amorphous InGaZnO4 (cooled at 270 K/ps), O atom (bonded to 1 In and 2 Ga; 2.85 Å from the defect) at an O vacancy (charge 0; the missing O was bonded to 1 In and 2 Ga; nearest metals Ga at 1.4 Å, Ga at 1.5 Å, In at 2.3 Å, In at 3.3 Å and In at 3.7 Å); HSE06 on r2SCAN geometries (remark: such values missed their lab check; a learned potential made the glass; includes a lasting rearrangement of the glass); ¹⁷O quadrupole coupling constant (C_Q) 5.00 MHz